Task: estimate the r2SCAN with spin–orbit coupling result for YPSe3S in P-1.
Answer: undoped Seebeck coefficient (best conducting, 900 K) -229 μV/K, undoped Seebeck coefficient (second, 900 K) -798 μV/K and undoped Seebeck coefficient (third, 900 K) 417 μV/K

Q: What does r2SCAN+U+rVV10 give for MnMo2O8 in #2 (at a temperature of 600 K)?
A: The lattice thermal conductivity (a) is 4.3 W/(m K), the lattice thermal conductivity (b) is 7.2 W/(m K) and the lattice thermal conductivity (c) is 2.4 W/(m K).

Task: estimate the r²SCAN result for the Se 3d core level of YAsSe in #62 (reference: 2H-NbSe2, in space group 194).
Answer: binding energy from the Fermi level 53.46 eV, binding energy shift 0.36 eV, initial state part of the shift -0.40 eV and screening part of the shift 0.76 eV

Q: What does r2SCAN+rVV10 give for BaSiSe3 in #12?
A: The theoretical band gap is 2.47 eV.

Task: estimate the r²SCAN result for CsSmO2 in P63/mmc.
Answer: rms displacement at 298 K (Cs, c) 0.120 Å, rms displacement at 298 K (Cs, perpendicular to c) 0.097 Å, rms displacement at 298 K (Sm, c) 0.084 Å, rms displacement at 298 K (Sm, perpendicular to c) 0.068 Å, rms displacement at 298 K (O, c) 0.093 Å and rms displacement at 298 K (O, perpendicular to c) 0.087 Å

Task: estimate the r2SCAN+U and HSE06 result for cryolite-type sodium hexafluorochromate(III).
Answer: strongest infrared line 516 cm-1, strongest infrared line's intensity 410 km/mol, total infrared intensity 2009 km/mol and highest polar longitudinal frequency 621 cm-1

Task: estimate the r2SCAN+U result for ZnCo(PO4)(OH) in #2.
Answer: rms displacement at 298 K (O, a) 0.101 Å, rms displacement at 298 K (O, b) 0.093 Å and rms displacement at 298 K (O, c) 0.112 Å

Q: What does HSE06 with spin–orbit coupling give for holes in Ag2ZnSnTe2S2 in Fmm2?
A: The highest power factor over relaxation time (300 K) is 23 ×10¹⁰ W/(m K² s), the highest power factor over relaxation time (600 K) is 48 ×10¹⁰ W/(m K² s) and the highest power factor over relaxation time (900 K) is 64 ×10¹⁰ W/(m K² s).